DFT results

| formula | symmetry | system | method | remark | result |
|---|---|---|---|---|---|
| vacuum-separated ZrO2 (011) slab containing 8 cation planes and constructed from the non-centrosymmetric orthorhombic structure (space group Pca2_1) | - | polar axis c, at -1.5% biaxial strain, bare, faces named by its polarization as cut | r²SCAN+rVV10 | not checked against measurements; the film left that phase as it relaxed, and what it became depends on the search | excess stress per face along the cell's 5.19 Å edge (positive if tensile) -3.06 N/m; excess stress per face perpendicular to the cell's 5.19 Å edge (positive if tensile) 9.80 N/m; magnitude of the shear excess stress per face along the cell's 5.19 Å edge 0.02 N/m |
| gaseous Co(EtCp)2 | - | name: bis(ethylcyclopentadienyl)cobalt | ωB97M-V//ωB97X-D3(BJ) | - | ground-state spin multiplicity 2 |
| amorphous SiO2 surface with an OH density of 4.1 nm⁻² | - | reaction [C4H12NSi]* + Ru(chd)(CO)3 → [C4H12NSi]Ru(chd)(CO)2* + CO (Ru(chd)(CO)3 = tricarbonyl(1,3-cyclohexadiene)ruthenium) at a full inhibitor layer of bis(dimethylamino)dimethylsilane (bound by SiMe2(NMe2)2 + H* → SiC4H12N* + C2H7N; 2.1 per nm²), 1.45 nm² cell | ωB97M-V//r²SCAN+rVV10 | not checked against measurements; one patch of a glass that a learned potential made; the slab has a lower form | reaction energy (from the separated reactants to the adsorbed products) 0.39 eV |
| 180° domain wall on the (21-30) plane in wurtzite AlN | - | an IDB* with a kink every 2½ cells, whose step moves those kinks, at -4% biaxial strain across the polar axis | r²SCAN+rVV10 | not checked against measurements | wall energy 349.1 mJ/m²; barrier for the whole wall to move one step 305.6 mJ/m²; change in polarization across the wall 310.0 μC/cm² |
| one Nb atom on a free-standing 1H-MoSe2 monolayer with an Se tetravacancy, two adjacent sites vacant in both the top and bottom faces | - | at the transition state for passing through | r²SCAN+rVV10 | - | deformation energy of the sheet 1.73 eV |
| Mn at the Cu(111)/bcc Ta(110) coincidence interface | - | one solute atom per 0.78 nm², matched at 14:10 surface cells, rotated by 10.2°, Ta strained by 3.1% and -2.7% | PBEsol | not checked against measurements; an idealized interface, with no sites tried inside the Ta | segregation energy from a substitutional site in bulk Cu (negative if bound) (most stable site) -0.20 eV |
| wet-etch step in which HF in water breaks the Si-Ge bond of the SiGe cluster model SiH2F-GeH3 | - | 3 further explicit waters, etchant at 1 mol/L, associative path | B3LYP-D4/C-PCM | this method missed its lab check; ωB97M-V's barriers for Ge and SiGe are far above those from measured etch rates | Gibbs energy rise at 25 °C (between the two points that set ωB97M-V's barrier) 89.0 kJ/mol |
| cubic In2O3 | - | F substituting for O | HSE06 + a hydrogenic model with r²SCAN's band mass | the host's gap may be too narrow; this method missed its lab check | transition level above valence band (+1/0) 2.58 eV; transition level below conduction band (+1/0) 0.03 eV |
| amorphous In-Ga-Zn oxide (In:Ga:Zn = 1:1:2) | - | O atom (bonded to 1 In, 1 Ga and 1 Zn; 1.62 Å from the defect) at interstitial H (charge -1; as a hydroxyl; nearest metals Zn at 2.3 Å, Zn at 2.3 Å, Ga at 2.5 Å, Ga at 2.8 Å and In at 3.0 Å) | HSE06 on r²SCAN geometries | such values missed their lab check; a learned potential made the glass; metals trap two of the electrons, and in HSE06 such forms are almost never as stable as charge +1 | quadrupole coupling C_Q of ¹⁷O 4.85 MHz |
| wurtzite GaN alloyed with Zn and Nb at 33.3% and 16.7% of the cation sites, respectively | - | stress-free, one quasi-random Ga24Zn16Nb8N48 cell | r2SCAN | not checked against measurements | lattice constant a 3.267 Å; lattice constant c 5.221 Å |
| hydroxylated wz-ZnO(0001) (5.6 μ-OH nm⁻²) | - | surface O atom (bonded to H and Zn, and to Al of the adsorbate; donating an H bond to O; 0.6 Å above the adsorbate-free surface's top heavy atom; one of 2 alike) beside reacted AlMe2Cl (split into C2H6Al (on O) and Cl (on Zn)), coverage 0.92 per nm² | PBEsol ΔSCF on r²SCAN+rVV10 geometries | its lab check passed, but had no case like this; the slab has an unscreened polarization field; the slab's own field lowers the top's lines by roughly 0.2 eV against the substrate's; other products may be lower | core-level O 1s binding energy (from the vacuum level of the adsorbate-free surface, calibrated to one measured line) 534.58 eV; core-level O 1s binding-energy shift (relative to the substrate's own line) 1.06 eV |
| gaseous Zn(vinyl)2 | - | name: divinylzinc | B2GP-PLYP-D3(BJ)//ωB97X-D3(BJ) | not checked against measurements; the ion is at best metastable | adiabatic electron affinity -0.37 eV; anion vertical detachment energy 0.42 eV |
| Sr-doped InGaZnO4 (R3m, 25% of Zn sites substituted, 3.1×10²¹ cm⁻³) | - | crystal with Ga and Zn in separate layers, periodic array of neutral dopants, at the undoped r2SCAN lattice, no spin-orbit coupling | LAK on r²SCAN geometries | not checked against measurements | dopant scattering potential for electrons (rms matrix element times cell volume, between states 1.12 Å⁻¹ apart and 2.69 eV from the band edge) 41 eV Å³ |
| a-In–Ga–Zn–O with cation ratio In:Ga:Zn = 1:1:4 | - | random atom, defect-free | r²SCAN ΔSCF | not checked against measurements; a learned potential made the glass | core-level Ga 2p binding-energy shift (relative to its element's mean in the defect-free film, mean over 8 sites) 0.04 eV; core-level Ga 2p binding-energy shift (relative to its element's mean in the defect-free film, lowest of 8 sites) -0.23 eV; core-level Ga 2p binding-energy shift (relative to its element's mean in the defect-free film, highest of 8 sites) 0.45 eV; scatter (1σ) of the core-level Ga 2p binding-energy shift (over 8 sites) 0.22 eV; core-level In 3d binding-energy shift (relative to its element's mean in the defect-free film, mean over 8 sites) -0.01 eV; core-level In 3d binding-energy shift (relative to its element's mean in the defect-free film, lowest of 8 sites) -0.31 eV |
| F⁺ fragment ion production via e⁻ + GaFCl → GaCl + F⁺ + 2e⁻ in the gas phase | - | - | B2GP-PLYP-D3(BJ)//ωB97X-D3(BJ) | not checked against measurements | thermochemical threshold energy at 0 K 20.46 eV |
| OH- and H-passivated Ge(100)-2×1 (one of each per dimer, OH lining one side of the row and H the other) | - | Cl atom (no bond to the surface; accepting 2 H bonds from O) of reacted SiMe3Cl (split into C3H9Si (on O) and Cl (with no bond to the surface)), coverage 0.78 per nm² | r²SCAN+rVV10 | other products may be lower | shortest hydrogen-bond length from H to its acceptor (accepted from O) 1.73 Å; height above the adsorbate-free surface's top heavy atom -0.1 Å |
| monoclinic InGaZnO4 | P2/m, no. 10 | Li substituting for Zn complexed with Al substituting for Zn, Ga and Zn ordered in rows, charge 0 | r2SCAN | such values missed their lab check | initial-state O 1s binding-energy shift from the perfect crystal (mean over 2 atoms 4.2 Å from the defect's centre) 0.22 eV |
| bare TiN(100) | - | reaction [C4H9S]* + Hf(NMe2)4 → NMe2* + [C4H9S]Hf(NMe2)3 (Hf(NMe2)4 = tetrakis(dimethylamido)hafnium) at a full inhibitor layer of butanethiol (bound by BuSH → C4H9S* + ½ H2; 5.6 per nm²), 1.78 nm² cell | r²SCAN+rVV10 | not checked against measurements; from a constrained structure, not a true saddle; the reference layer relaxed to a lower form | transition-state energy (relative to the separated reactants) 6.10 eV |
| the reaction CHCHC* → CHC* + CH* on Al-terminated γ-TiAl(110) | - | - | rev-vdW-DF2 | - | C-C distance in the transition state (breaking bond) 2.00 Å; magnitude of the transition state's imaginary frequency (rigid slab) 386 cm-1; net Bader charge on the adsorbate in the transition state -3.79 e; zero-point correction to the forward barrier -0.06 eV |
| fluorine-passivated α-Al2O3(0001) with 15.3 fluorine atoms per nm² | - | reaction Al* + F* + Sn(acac)2(g) → Al(acac)* + SnF(acac)(g) at a top Al atom (originally bonded to 3 O and 3 F), 1.37 nm² cell | RPBE//r²SCAN+rVV10 | not checked against measurements | reaction energy of the ligand's uptake 1.86 eV |
| CuCl2(001) | - | reaction Cu(CO)* + 2 Cl* → Cu vacancy + CuCl2(CO)(g) at a top Cu atom (originally bonded to 4 Cl), 1.67 nm² cell | HSE06-D3(BJ)//r²SCAN+rVV10 | not checked against measurements; a lower magnetic state may exist; an electron also moves, which the equation doesn't show; its electronic state is in doubt | desorption energy of the etch product 1.58 eV |
| acac-release step SiH3OC(CH3)(CHC(CH3)(O))* ⟶ acac* + SiH3* at the Co(0001) surface | - | acac: acetylacetonate | optB88-vdW//rev-vdW-DF2 | not checked against measurements; a lower, chelated state may have been missed | reaction energy (each species adsorbed separately) -1.52 eV |
| zincblende CdS | - | Co substituting for Cd, with the pure elements as reservoirs | HSE06 | a hybrid suits this metal reservoir poorly; not checked against measurements | formation energy with Fermi level in mid gap -0.22 eV; most stable charge with Fermi level in mid gap 0.00 e; formation energy with Fermi level at valence band top (charge 0) -0.22 eV |
| bare ruthenium(0001) | - | reaction RuCp2 → C10H9Ru* + H* (by C-H scission; RuCp2 = bis(cyclopentadienyl)ruthenium) at a full inhibitor layer of bis(dimethylamino)dimethylsilane (bound by SiMe2(NMe2)2 → SiC6H17N2* + ½ H2; 1.9 per nm²), 1.57 nm² cell, gas at 10 Pa | transition-state theory on r²SCAN+rVV10 | not checked against measurements; an unconfirmed saddle; the inhibitors move aside, over an unknown barrier; with estimated vibrations | Arrhenius activation energy of the reaction from the adsorbed state (250 °C) 1.13 eV; log10 of the prefactor of the reaction from the adsorbed state in s⁻¹ (250 °C) 12.1; log10 of the rate constant of the reaction from the adsorbed state in s⁻¹ (250 °C) 1.2; log10 of the reverse rate constant in s⁻¹ (250 °C) 6.3; log10 of the reaction probability per collision (250 °C) -8.7 |
| amorphous Si4O5N2 | - | reaction Si-O + H2O → Si-OH + H-O of one molecule with one Si-O bond, at one 1.65 Å bond picked for a low transition state, with the attacked Si bonded to 2 O and 2 N, and the leaving O to 2 Si at an angle of 91° to the bond | PBE0-D3(BJ) on r²SCAN+rVV10 geometries | a learned potential made the glass | calculated gap of the cell at Γ (before the molecule comes) 6.07 eV; calculated gap of the cell at Γ (with the molecule beside it, before it reacts) 5.99 eV; calculated gap of the cell at Γ (in the product) 6.17 eV |
| L10 PtZn | P4/mmm, no. 123 | - | HSE06 | not checked against measurements | product ρλ of resistivity and mean free path (constant mean free path, along a) 13.4 ×10⁻¹⁶ Ω m²; product ρλ of resistivity and mean free path (constant mean free path, along c) 7.83 ×10⁻¹⁶ Ω m²; product ρλ of resistivity and mean free path (constant mean free path, averaged over directions) 10.8 ×10⁻¹⁶ Ω m² |
| BN | F-43m | Be on B's site | r²SCAN with HSE06 band edges | a further charge may be stable; this method missed its lab check | highest stable charge 0.00 e; lowest stable charge -1 e |
| first intermediate in the aqueous cleavage of the Ta-O bond of TaO(OH)2-OTaO(OH)2 (a cluster model of Ta2O5) by NH2OH (by its O) | - | 3 further explicit waters, etchant at 1 mol/L, a path on which the metal first binds the new group; at this point: with the bond whole and a new group other than water on the metal | ωB97M-V/SMD//B3LYP-D4 | - | Ta-O Wiberg bond order (bond to the leaving group) 0.91; intrinsic atomic orbital charge on the central Ta 1.96 e; intrinsic atomic orbital charge on the leaving O -0.83 e |
| gaseous CF3CFCHCH2 | - | - | ωB97M-V//ωB97X-D3(BJ) | not checked against measurements | adiabatic ionization energy 8.42 eV |
| Si-Si scission by H2O(l) (Si model cluster: Si(SiH3)F2-SiH3) | - | 3 further explicit waters, in pure water, associative path | PBE0-D3(BJ)/SMD//B3LYP-D4 | this method missed its lab check | Gibbs energy barrier at 25 °C (largest rise from the reactants or any minimum reached first) 77.0 kJ/mol; log10 of the Eyring rate per bond in s⁻¹ (25 °C, in pure water) -0.7 |
| gas-phase reaction MoF5(NHMe) → MoF5 + NHMe | - | - | CCSD(T)//PBE0-D3(BJ) | not checked against measurements | bond dissociation enthalpy at 298 K 226.9 kJ/mol |
| O vacancy near the monoclinic-HfO2(001)/amorphous-SiO2 interface | - | 0.7 Å into the monoclinic HfO2 from interface 1, total charge +2, reaction: H in the O vacancy + H on a nearby anion → the vacancy + H2 | HISS + transition-state theory with a kT/h prefactor | one path at one site in one model; not checked against measurements | log10 of the zero-point-corrected forward rate per second (at 125 °C) 0.2; log10 of the zero-point-corrected forward rate per second (at 400 °C) 5.6; log10 of the zero-point-corrected reverse rate per second (at 125 °C) 8.5; log10 of the zero-point-corrected reverse rate per second (at 400 °C) 10.6 |